DFT results

Crystal	Symmetry	System	Theory	Remark	E_f [eV per atom]
VMn₂PO₇	Cm	-	PBE+U	-	-2.46
Ru₄WNbTa₂	P4mm	-	BLYP	doubtful: it includes the strain energy of another functional's geometry	-0.14
SnAl₃	I4/mmm	-	DFT-PBEsol	-	0.13
HfTi₂BaO₆	P4/mmm	-	MACE-MPA-0 (machine-learned potential)	-	-2.86
MgLi₂Sb	P4/mmm	-	DFT-PBE	-	-0.43
CaSrTi2O6	Amm2	-	MACE-MPA-0 (machine-learned potential)	-	-3.27
ordered HfS₁.₅Te₀.₅	P3m1	-	rVV10	-	-1.25
Au2CuInSn4	Pmn21	-	DFT-PBE	doubtful: it includes the strain energy of another functional's geometry	-0.04
Al₄Ru₃Ti₇	P4mm	-	DFT-PBE	-	-0.49
AlNiCoMn	P4mm	-	DFT-PBEsol	-	-0.32
CuAgIn₂	P6̄m2	-	DFT-PBE	-	0.10
ZnMg₂S₃	P3m1	-	MS2	doubtful: it includes the strain energy of another functional's geometry	-1.32
ordered Ta₁.₅Nb₀.₅Se₅	Pm	-	RPBE	doubtful: it includes the strain energy of another functional's geometry	-0.42
Nb2FePt3	R-3m	-	DFT-r2SCAN	not the ground state; doubtful: it includes the strain energy of another functional's geometry	-0.34
AlB₃N₄	P6̄m2	-	r²SCAN+rVV10	doubtful: it includes the strain energy of another functional's geometry	-0.76
ZrCe₃O₈	P4/mmm	initial space group P4/mmm	DFT-r2SCAN	doubtful: it includes the strain energy of another functional's geometry	-3.69